DFT results

We ran r²SCAN+SOC on the (001) surface of LaPdSn2 (Cmcm) (4.6 Å film) and found that its D(E) averaged from about 0.2 eV below to about 0.2 eV above E_F is 0.863 states/eV per atom.